Zr8C3N2 (C2/m), P substituting for C (site 2 of 2), 1 in 6 by OFR2 (remark: doubtful: it includes the strain energy of another functional's geometry) => substitutional energy 0.80 eV